| Compound | Space group | System | Method | Remark | Result |
|---|---|---|---|---|---|
| first transition state in the aqueous oxidation of the Ge-Si bond of Ge(SiH3)(OH)2-SiH3 (a cluster model of SiGe) by HO2⁻ | - | no further explicit waters, etchant at 1 mol/L, multistep oxidation; at this point: Si-O forms | ωB97M-V/SMD//B3LYP-D4 | - | Ge(central)–Si(leaving) Wiberg index 0.93; q_IAO(central Ge) 0.83 e; IAO atomic charge on the departing Si atom 0.44 e |
| gas-phase electron-impact dissociative ionization IrOCl2 + e⁻ → Cl⁺ + IrOCl + 2e⁻ | - | - | PBE0-D3(BJ)//ωB97X-D3(BJ) | not checked against measurements | thermochemical threshold Eth(0 K) 16.15 eV |
| GaAl7N8 | #8 | Zr replacing Al, ordered compound, not a random alloy, Wyckoff site 4b, 4 × N at d_avg = 1.89 Å | DD-RSH-CAM | a lower state may be missing; this method missed its lab check on levels | spectral width of the emission at room temperature (h⁺ capture, initial q = 0) 0.62 eV |
| gaseous SiH3(SMe) | - | name: (methanethiolato)silane | ωB97M-V//ωB97X-D3(BJ) | - | S 3p character of the vertically ionized orbital 85 %; H 1s character of the vertically ionized orbital 13 %; hole-orbital RMS radius (vertical ionisation) 1.6 Å |